Computed values

formula; symmetry; system; functional; remark; result
ordered Sn₀.₅Ge₀.₅Se₀.₂₅S₀.₇₅; -; ultrathin sheet; LDA; doubtful; valence band maximum below the vacuum level 4.94 eV
TiZrHfGeO₈; I4̄, tetragonal; -; PBE; -; ΔE_f -2.88 eV per atom
ZrO₂ (zirconia); -; (010) thin film, ~10 Å thick, outermost O replaced by Se; LDA; -; calculated VBM–CBM gap 1.70 eV
InGaPSb; P3m1; -; PBE; -; "mean density of states in a window of roughly ±0.2 eV centred on E_F 0.168 states/eV per atom; average Fermi velocity 3.424 10⁵ m/s"
TaSiAs (100); P4/nmm, tetragonal; slab thickness = 3.5 Å; PBE; -; surface energy 1.47 J/m2
Au₄N₃F₃ (100); C2, monoclinic; slab thickness = 13.4 Å; RPBE+D3; doubtful: it includes the strain energy of another functional's geometry; surface energy 1.18 J/m2
trirutile zinc antimonate; -; neutral O monovacancy (site 2 of 2), pure-element reservoirs, 36-atom supercell; WC; doubtful: it includes the strain energy of another functional's geometry; ΔE_f 2.93 eV
In3GaTe2Se2; P3m1; -; PBE+D3(BJ); -; "a 4.112 Å; length of lattice vector c 16.73 Å"
ZrTaS₄; P2/m, monoclinic; neutral S monovacancy (next to 1 Ta and 2 Zr), supercell of 24 atoms; r²SCAN+D3(BJ); -; "avg. 1NN radial relaxation around the defect (+ outward, − inward) 0.330 Å; maximum host-atom displacement Δr_max 0.449 Å"
NaFeAs (sodium iron arsenide); P4/nmm, tetragonal; neutral Na monovacancy, pure-element reservoirs, 24-atom supercell; PET-OMat-S (machine-learned potential); -; ΔE_f 0.64 eV
antifluorite lithium selenide; -; -; LDA; -; "calculated maximum gap around the Fermi energy 2.743 eV; calculated electronic gap between occupied and empty levels 2.743 eV"
Zr₄CN₃; R3̄m, rhombohedral; S dopant on a N site (site 1 of 2), 16.7% S-doped; PBE; -; "a 3.303 Å; length of lattice vector c 33.34 Å; average distance from the impurity site to the 6 nearest atoms 2.683 Å; relative variation of the volume per atom 5.708 %"